Crystal  Space group  Method  Refractive index along the b axis at 589 nm  n (λ = 589 nm, E at 15° to c)  Index of refraction at 589 nm along a principal axis tilted 12° from a
C12H10Cl2N2  P21/c  r²SCAN+rVV10 shifted to the HSE06 gap  1.73  1.89  2.09